oxygen vacancy near the HfO2/Ge(001) interface, 1.1 Å into the amorphous HfO2 from interface 2, the lower (001) face of Ge against HfO2, at a site bonded to 1 Ge + 1 Hf | DFT (r2SCAN) (remark: one site in one model; shallow levels aren't counted; includes a wider rearrangement of the stack; a nearby site is lower; a lower state of another sort isn't counted) | stable charge across the gap of Ge: 0.00 e
α-cristobalite SiO2(101) slab bearing 4.9 single silanols (≡Si-OH) per square nanometer of surface, band of the bend of OH bonded to Si (mixed with the rock of CH3 bonded to N; antisymmetric N-C stretch of CH3 bonded to N; the higher in wavenumber of 2 such; one mode per cell) at the reacting site before the step O-Hf(C5H5)(NMe2)2* → O-HfH(C5H5)(NMe2)* + MeN=CH2 (earlier: HfCp(NMe2)3 binds at O-H and loses NMe2 as HNMe2), 1.6 nm² cell | r2SCAN+rVV10 (remark: not checked against measurements) | infrared intensity (per cell, field normal to the surface): 50 km/mol
the reaction Pt(CH3)(CO)2* → Pt(CH3)(CO)* + CO* on Pt(111) | rev-vdW-DF2 | Pt-C distance in the transition state (breaking bond): 2.59 Å | magnitude of the transition state's imaginary frequency (rigid slab): 133 cm-1 | net Bader charge on the adsorbate in the transition state: -0.03 e | zero-point correction to the forward barrier: 0.00 eV
zinc blende Ge0.5Si0.5 (F-43m), sulfur substitutional on germanium, ordered model, neutral, 1e20 defects/cm³ | r2SCAN + T-matrix and Boltzmann transport (remark: this method missed its lab check; rough, as its electronic state depends on the k-points; the real, disordered material conducts heat much less well; rough, as a distortion around the defect is nearly unstable; sensitive to a small gap between the defect's levels) | lattice thermal conductivity at 300 K (free paths limited by boundaries to 20 nm): 6.99 W/(m K) | lattice thermal conductivity at 300 K (free paths limited by boundaries to 100 nm): 11.9 W/(m K) | lattice thermal conductivity at 300 K (free paths limited by boundaries to 1000 nm): 15.4 W/(m K)
amorphous phase of In-Ga-Zn-O with 2:1:3 cation stoichiometry, H atom (neighbours Zn at 1.67 Å (which has 3 O), In at 1.91 Å (4 O); nearest O at 2.94 and 2.95 Å) at an O vacancy holding one H (charge +1; as H on metal; the missing O was bonded to 1 In and 2 Zn; nearest metals Zn at 1.8 Å, In at 2.0 Å, Zn at 2.6 Å, Zn at 3.4 Å and Zn at 3.4 Å) | HSE06 on r2SCAN geometries (remark: such values missed their lab check, which had only other elements; a learned potential made the glass) | quadrupole coupling C_Q of ²H: 0.055 MHz | field-gradient asymmetry η: 0.53
amorphous AlN, reaction Al-N + H2S → Al-SH + H-N of one molecule with one Al-N bond, at one 1.84 Å bond picked for a low transition state, with the attacked Al bonded to 4 N, and the leaving N to 4 Al at angles of 87°, 119° and 125° to the bond | rev-vdW-DF2 on r2SCAN+rVV10 geometries (remark: not checked against measurements; a learned potential made the glass; other bonds change too; the search is unsure in glasses with a metal) | energy of the molecule beside the bond before it reacts (relative to the free gas and the empty glass): 1.25 eV
magnesium interstitial in amorphous TiN, relaxed from the largest voids, mean over sites | PBEsol on r2SCAN geometries (remark: the same calculation in r2SCAN missed its lab check; a learned potential made the glass; an estimate, as the glass settled further at some sites; single hops understate the barrier to diffusion) | solution energy at the easiest hop's saddle (against bulk Mg): 1.63 eV
amorphous In-Ga oxide (In:Ga = 1:1), O atom (bonded to 2 In and 1 Ga; to 2 In and 2 Ga without the defect; 2.87 Å from the defect) at an O vacancy holding one H (charge -1; as H on metal; the missing O was bonded to 4 In; nearest metals In at 2.0 Å, In at 2.1 Å, In at 2.3 Å, In at 2.4 Å and In at 3.8 Å) | DFT (r2SCAN) (remark: such values missed their lab check; a learned potential made the glass; it may ionize in a larger cell; metals trap two of the electrons, and in HSE06 such forms are almost never as stable as charge +1) | quadrupole coupling C_Q of ¹⁷O: 2.66 MHz | field-gradient asymmetry η: 0.24
CH3OH* dissociation to CH2OH* + H* on CO/Ir(111) with 3.9 CO species/nm², 1.03 nm² cell | RPBE//rev-vdW-DF2 (remark: any barrier to entering the layer is left out) | energy of the transition state relative to the gas-phase reactant: 1.28 eV
clean Ta(110), surface Ta atom (bonded to 10 Ta, and to 2 C of the adsorbate; 0.1 Å above the adsorbate-free surface's top heavy atom) beside reacted hexafluorobutadiene (split into 4 × F (on Ta) and C4F2 (on Ta)), coverage 0.81 per nm² | PBEsol ΔSCF on r2SCAN+rVV10 geometries (remark: its lab check passed, but had no case like this; other products may be lower) | core-level Ta 4f7/2 binding energy (from the Fermi level, calibrated to one measured line): 22.12 eV | core-level Ta 4f7/2 binding-energy shift (relative to the substrate's own line): 0.55 eV
theta-Al2O3 (C2/m), Mg on Al's site next to Mg on Al's site, in its lowest form at each charge | hybrid DFT (HSE06) (remark: the supercell may bias an open shell's anisotropy; not checked against measurements) | change in formation energy at a hydrostatic volume change of -1.5% (charge +1, Fermi level at the valence band top): 259 meV | change in formation energy at a hydrostatic volume change of +1.5% (charge +1, Fermi level at the valence band top): -261 meV | change in formation energy at -2% biaxial strain in the (001) plane (charge +1, Fermi level at the valence band top): 654 meV | change in formation energy at +2% biaxial strain in the (001) plane (charge +1, Fermi level at the valence band top): -771 meV | change in formation energy at -1% strain under uniaxial stress along [100] (charge +1, Fermi level at the valence band top): 139 meV | change in formation energy at +1% strain under uniaxial stress along [100] (charge +1, Fermi level at the valence band top): -147 meV
fluorine transfer to the surface (SiF4* → SiF3* + F*) on tetragonal WSi2(112) with Si termination and an initial F adatom density of 9.6 nm⁻², 1.24 nm² cell | r2SCAN+rVV10//rev-vdW-DF2 (remark: the same calculation in rev-vdW-DF2 missed its lab check on clean surfaces' barriers; the surface itself rearranges; may include a further rebuilding of the surface) | activation barrier from the adsorbed reactant: 2.33 eV | energy of the transition state relative to the gas-phase reactant: 1.95 eV | energy of the transition state less that on the clean surface, both relative to the gas: 1.26 eV
Re single atom + V_Se(top) in free-standing InSe monolayer, where it lands from above, in a periodic sheet of 63 atoms | HSE06+rVV10 on r2SCAN+rVV10 geometries | highest filled level relative to the vacuum (on the atom's side): -5.93 eV | lowest empty level relative to the vacuum (on the atom's side): -4.77 eV
amorphous InGaZnO4 of low density (4.75 g/cm³), H atom (of a hydroxyl; nearest O at 0.976 and 3.00 Å; its O has Zn at 1.98 Å (which has 4 O), Zn at 2.10 Å (3 O), In at 2.44 Å (5 O); H at 1.71 Å) at two interstitial H from a split H2 (charge 0; as one H on metal and a hydroxyl; the metals nearest to either H are In at 1.7 Å, Zn at 2.4 Å, Zn at 2.4 Å, In at 2.8 Å and Zn at 3.4 Å) | LAK on r2SCAN geometries (remark: such values missed their lab check, which had only other elements; a learned potential made the glass; the structure isn't a minimum in HSE06) | quadrupole coupling C_Q of ²H: 0.268 MHz | field-gradient asymmetry η: 0.04
ordered Mg0.75Cd0.25Te (P-43m), lithium substitutional on cadmium, an ordered alloy | r2SCAN+rVV10 with HSE06 band edges + a polaron self-interaction correction (remark: this method missed its lab check on levels) | zero phonon line (electron capture at charge 0): 2.17 eV | relaxation energy (electron capture at charge 0): 0.56 eV | mean phonon energy (electron capture at charge 0): 23 meV | lower bound on the Huang Rhys factor (electron capture at charge 0): 24.8 | classical barrier to nonradiative capture (electron capture at charge 0): 1.15 eV | emission width at 300 K (electron capture at charge 0): 0.41 eV
hydroxyl-terminated monoclinic HfO2(-111) with 2.3 terminal and 2.3 bridged OH per nm², band of the Hf-O stretch of OH bonded to Hf (one mode per cell) at the reacting site before the step O-H* + O-MoO2Cl* → (O)2MoO2* + HCl (earlier: MoO2Cl2 binds at O-H and loses Cl as HCl), 1.3 nm² cell | rev-vdW-DF2 (remark: other bonds also changed, which the equation doesn't show) | mean length of the stretching bonds: 2.044 Å